DFT results

Calculations on the GaS/ZrS3 vdW heterojunction with r2SCAN+rVV10 with HSE06 band edges yield a conduction band step from ZrS3 to GaS of 1.083 eV.
With r2SCAN+rVV10 with HSE06 band edges, we obtain for the MoSe2/GaS vdW heterojunction a conduction band step from GaS to MoSe2 of -0.301 eV.
With r2SCAN+rVV10 with HSE06 band edges, we obtain for MoSe2 on MoSi2N4 a conduction band step from MoSi2N4 to MoSe2 of -0.206 eV.
With r2SCAN+rVV10 with HSE06 band edges, we obtain for the MgAl2S4/PtTeSe vdW heterojunction a conduction band step from PtTeSe to MgAl2S4 of 1.539 eV.
With r2SCAN+rVV10 with HSE06 band edges, we obtain for ZrSe3 on PtTe2 (remark: unreliable, as it has next to no gap) a conduction band step from PtTe2 to ZrSe3 of -0.505 eV.
With r2SCAN+rVV10 with HSE06 band edges, we obtain for the W0.5Mo0.5Te2/PtSeTe vdW heterojunction a conduction band step from PtSeTe to W0.5Mo0.5Te2 of 0.007 eV.
Calculations on the WSi2N4/TiNBr vdW heterojunction with r2SCAN+rVV10 with HSE06 band edges (remark: unreliable, as it has next to no gap) yield a conduction band step from TiNBr to WSi2N4 of 1.951 eV.
Calculations on the WSeTe/PtTeSe vdW heterojunction with r2SCAN+rVV10 with HSE06 band edges (remark: unreliable, as it has next to no gap) yield a conduction band step from PtTeSe to WSeTe of 1.132 eV.
With r2SCAN+rVV10 with HSE06 band edges, we obtain for the PtTeSe/MoTeS vdW heterojunction a conduction band step from MoTeS to PtTeSe of 0.177 eV.
Calculations on the HfS2/MgAl2S4 vdW heterojunction with r2SCAN+rVV10 with HSE06 band edges yield a conduction band step from MgAl2S4 to HfS2 of -1.950 eV.
Calculations on WSe2 on antimonene with r2SCAN+rVV10 with HSE06 band edges yield a conduction band step from antimonene to WSe2 of -0.090 eV.
Calculations on the WSTe/WSSe vdW heterojunction with r2SCAN+rVV10 with HSE06 band edges yield a conduction band step from WSSe to WSTe of 0.322 eV.